DFT results

rhombohedral SrNi(SO4)2 (R-3) by r2SCAN+U → electron band mass 48.00 m₀
rhombohedral NaCeTeSe (R3m) by r2SCAN+rVV10 → electron band mass 18.00 m₀
orthorhombic Nb2S2IBr (Imm2) by r2SCAN+rVV10 → electron band mass 1.40 m₀
trigonal MnS2 (P-3m1) by r2SCAN+rVV10 → electron band mass 1.10 m₀
K2Mn3V2O8(CO3) (P63/m) by r2SCAN+U → electron band mass 8.00 m₀
monoclinic NaBa2ReN4 (P21/m) by r2SCAN meta-GGA → electron band mass 0.86 m₀
monoclinic ZrTe2Br2 (C2/m) by r2SCAN+rVV10 → electron band mass 0.32 m₀
monoclinic Cu3Mn(PO4)4 (Pm) by HSE06 hybrid DFT → electron band mass 0.75 m₀